Calculated properties

SiHCl<sub>3</sub> adsorbate on Mo(110) | rev-vdW-DF2 (remark: this method missed its lab check on binding energies; some starts fell apart, so it may be short-lived) | Gibbs adsorption energy within the harmonic approximation at 200 °C and 10 Pa 0.60 eV | Gibbs adsorption energy within the harmonic approximation at 300 °C and 10 Pa 0.84 eV | Gibbs adsorption energy within the harmonic approximation at 400 °C and 10 Pa 1.08 eV